Formula & Symmetry & Case & Functional & Calculated band gap [eV] \\
\hline
C$_4$H$_{11}$NO$_2$ & P2$_1$/c, monoclinic & - & r2SCAN+D4 & 5.82 \\
Ba2ZnAl & Imm2 & - & optB88-vdW & 0.00 \\
In$_2$SiSTe$_2$ & P3m1, trigonal & - & r2SCAN+SOC & 0.00 \\
MoTi$_2$S$_4$Se$_2$ & P3m1, trigonal & - & OFR2 & 0.00 \\
AuPSe2 & Pm & - & HSE06+D3(BJ) & 0.55 \\
Hg$_3$SeTe$_2$ & I-4m2, tetragonal & +3.6% shear strain between [100] and [001] & MS2 & 0.00 \\
α-Mg$_2$C$_3$ & - & +2% biaxial strain in the (001) plane, other dimensions held & r2SCANh & 2.39 \\
Cd2InTaO6 & R3 & - & HISS & 4.80 \\
Co$_6$BaAs$_2$ & P4/mmm, tetragonal & +2.4% biaxial strain in the (001) plane & HSE & 0.00 \\
LiNi3C & Pm-3m & - & GGA-PBEsol & 0.00 \\
ordered Hf$_{0.75}$Ti$_{0.25}$Se$_{1.25}$Te$_{0.75}$ & P3m1, trigonal & +2.4% uniaxial strain along [1-100] & rev-vdW-DF2 & 0.00 \\
NaP$_3$O$_8$ & C2/m, monoclinic & -3% uniaxial strain along [001], other dimensions held & QSGW & 9.51 \\